When Mn4SbAs3 (P-6m2) is calculated with r²SCAN with spin-orbit coupling in second variation, the μ_orb of the most magnetic atom (r2SCAN) is 0.021 μ_B.
We ran r²SCAN with spin-orbit coupling in second variation on Ir2Co2Fe (R-3m) and found that its μ_orb of the most magnetic atom (r2SCAN) is 0.087 μ_B.
We ran r²SCAN with spin-orbit coupling in second variation on OsFeBa3O7 (I4mm) and found that its μ_orb of the most magnetic atom (r2SCAN) is 0.017 μ_B.
When Cr3Li3S4I4 (R3m) is calculated with r²SCAN with spin-orbit coupling in second variation, the μ_orb of the most magnetic atom (r2SCAN) is 0.001 μ_B.
When VMnF4 (Cmmm) is calculated with r²SCAN with spin-orbit coupling in second variation, the μ_orb of the most magnetic atom (r2SCAN) is 0.000 μ_B.
When MnPb2I6 (R-3m) is calculated with r²SCAN with spin-orbit coupling in second variation, the μ_orb of the most magnetic atom (r2SCAN) is 0.014 μ_B.
We ran r²SCAN with spin-orbit coupling in second variation on elpasolite FeNaRb2F6 and found that its μ_orb of the most magnetic atom (r2SCAN) is 0.009 μ_B.
We ran r²SCAN with spin-orbit coupling in second variation on CrRb3F6 (Fm-3m) and found that its μ_orb of the most magnetic atom (r2SCAN) is -0.026 μ_B.
When IrRhCo4Ta2 (P4/mmm) is calculated with r²SCAN with spin-orbit coupling in second variation, the μ_orb of the most magnetic atom (r2SCAN) is 0.042 μ_B.
We ran r²SCAN with spin-orbit coupling in second variation on CrOCl (Pmmn) and found that its μ_orb of the most magnetic atom (r2SCAN) is -0.022 μ_B.
When TlFeSe2O8 (P321) is calculated with r²SCAN with spin-orbit coupling in second variation, the μ_orb of the most magnetic atom (r2SCAN) is 0.012 μ_B.
When FeLaSrO4 (I4mm) is calculated with r²SCAN with spin-orbit coupling in second variation, the μ_orb of the most magnetic atom (r2SCAN) is 0.015 μ_B.